First-principles data

Compound  Space group  System  Method  Remark  Result
C2Hf2N3Zr3  I4/mmm  (001)-oriented surface, 11.4-Å-thick slab  hybrid DFT (HSE06)  -  density of electronic states g(E) within roughly 0.2 eV on either side of the Fermi level 0.289 states/eV per atom
FePTa  Pnma  -  rSCAN  -  density of electronic states g(E) within roughly 0.4 eV on either side of the Fermi level 0.369 states/eV per atom
In4Rh  P4/mmm  (001)-oriented surface, 12.0-Å-thick slab  PET-MAD-S 1.6 (machine-learned potential)  -  γ_surf 0.64 J/m^2
FeCo4Pt5  Pmmm  (110) surface, 8.6 Å film  DFT (PBEsol)  -  γ_surf 2.06 J/m^2
CuPd4  I4/mmm  Zn-on-Cu substitution, on 1 of 5 sublattice sites  hybrid DFT (HSE06)  -  density of electronic states g(E) within roughly 0.4 eV on either side of the Fermi level 0.816 states/eV per atom
LaMg8  I4/mmm  (110)-oriented surface, 6.8-Å-thick slab  hybrid DFT (HSE06)  -  calculated band-gap energy 0.00 eV
O1-NiO2  P-3m1  Ge substituting for Ni, 1 in 9  r²SCAN+D3(BJ)  -  unit-cell parameter a 2.790 Å; c lattice constant 4.382 Å; mean distance between the dopant and its 6 nearest neighbours 1.899 Å; relative change in mean atomic volume 1.285 %
ZnAl2Se3Te  P1  Cu substituting for Zn, 1 in 5  DFT (r2SCAN)  -  substitution energy 1.63 eV
Fe4Pt2Pd2Ni  C2/m  (100) surface, 5.4 Å film  EAM (force field)  -  γ_surf 2.16 J/m^2
Se  -  (001)-oriented slab, thickness ~11 Å, Te replacing the outermost Se atoms  DFT-LDA  doubtful: the cells may differ in a second way, such as a distortion that only some of them made, so their differences needn't come from the stated change  density of electronic states g(E) within roughly 0.2 eV on either side of the Fermi level 0.397 states/eV per atom
RuIn3  Pnma  -  DFT (r2SCAN)  -  mean atomic volume 20.7 A^3/atom
BiNb2SbZr2  Cmcm  -  DFT (PBEsol)  -  aggregate compressional wave velocity V_P 4.367 km s⁻¹; transverse wave speed c_T in a polycrystalline solid 1.923 km s⁻¹; θ_D^el 233.6 K
CSb2Ti6  Fm-3m  (111)-oriented surface, 4.8-Å-thick slab  hybrid DFT (HSE06)  doubtful  calculated smallest direct gap 0.299 eV
Cu3Ir  R-3m  -  DFT-LDA  doubtful  average Fermi velocity 4.892 10⁵ m/s
CaSr5Zn6  C2/m  Hf-on-Sr substitution (site 3 of 3), on 1 of 15 sublattice sites  DFT (r2SCAN)  -  unit-cell parameter a 5.377 Å; lattice parameter b 16.16 Å; c lattice constant 7.629 Å; mean distance between the dopant and its 14 nearest neighbours 3.271 Å; relative change in mean atomic volume -3.074 %
KLiCu2Br4  I222  -  PET-MAD-S 1.6 (machine-learned potential)  -  formation energy from the elements -1.19 eV atom⁻¹
Al4CO4  Cmc21  Se substituting for C, 1 in 6  DFT (PBEsol)  -  substitution energy 3.56 eV
Ag2Pd9Sn  P4/mmm  -  DFT (r2SCAN)  -  unit-cell parameter a 4.010 Å; c lattice constant 11.66 Å
C8Si7Ta  Cm  neutral Si antisite on the C site (site 2 of 8), 32-atom supercell, referenced to the pure elements  vdW-DF-cx  doubtful: it includes the strain energy of another functional's geometry  ΔE_f 3.85 eV
AsNi2Sn  Pmmn  (001)-oriented surface, 19.5-Å-thick slab  hybrid DFT (HSE06)  -  calculated band-gap energy 0.00 eV
NSr  C2/m  (110)-oriented surface, 9.0-Å-thick slab  MS1  -  density of electronic states g(E) within roughly 0.2 eV on either side of the Fermi level 0.747 states/eV per atom
AuBiPd2  Fm-3m  (110)-oriented surface, 4.6-Å-thick slab  SCAN+rVV10  -  electron work function 4.67 eV
Cl6InLi2Rb  R-3  (11-20)-oriented surface, 6.4-Å-thick slab  hybrid DFT (HSE06)  -  γ_surf 0.14 J/m^2
B1 OSr  -  W-on-Sr substitution, on 1 of 16 sublattice sites  vdW-DF-cx  -  net spin magnetic moment per cell 2 μ_B; maximum local spin moment 1.758 μ_B